Simulation summary

Task: estimate the vdW-DF result for the (101) surface of Sc3Co2Zn in P4/mmm (11.8 Å film).
Answer: work function φ 2.88 eV